DFT results

HSE06 on r²SCAN geometries predicts that an O atom (bonded to 1 Ga and 3 Zn; 2.83 Å from the defect) at an O vacancy holding two H (charge 0; as two H on metals; the missing O was bonded to 2 Ga and 1 Zn; nearest metals Ga at 1.8 Å, Zn at 2.0 Å, Ga at 2.8 Å, Zn at 3.2 Å and Zn at 3.3 Å) in amorphous Ga-Zn-O with Ga:Zn = 1:5 (remark: such values missed their lab check; a learned potential made the glass; includes a lasting rearrangement of the glass) has a ¹⁷O quadrupole coupling constant (C_Q) of -3.16 MHz.